unpassivated MgO(100) surface, reaction Mg* + 2 HCl(g) + en(g) → Mg vacancy holding 2 H + MgCl2(en)(g) (en = ethylenediamine) at a top Mg atom (originally bonded to 5 O), 1.41 nm² cell by r2SCAN+rVV10 (remark: not checked against measurements) → overall reaction energy per removed atom -1.26 eV
CuCl bulk (F-43m), etch reaction CuCl(s) + en(g) → CuCl(en)(g) (en = ethylenediamine) by RPBE//r2SCAN+rVV10 (remark: only r2SCAN+rVV10 has a lab check's verdict) → overall reaction energy per removed atom -0.23 eV